rev-vdW-DF2//r2SCAN+rVV10 predicts that Mo(CO)6 adsorbed on a full inhibitor layer of methanesulfonic acid (bound by MeSO3H + OH* → CH3SO3* + H2O; 3.4 per nm²) on OH-terminated amorphous SiO₂ (4.1 OH nm⁻²) (1.45 nm² cell) (remark: not checked against measurements; one patch of a glass that a learned potential made; the slab has a lower form) has a molecular ΔE_ads (negative for binding) of -0.49 eV. HSE gives (Zn, W)-codoped t-ZrO₂ (P42/nmc) with dopants on 3.12% and 3.12% of cation sites, respectively (stress-free, one quasi-random Zr30ZnWO64 cell) (remark: not checked against measurements; the tetragonal cell is distorted, and is tetragonal only on average) an average high-frequency dielectric constant ε∞ of 4.71.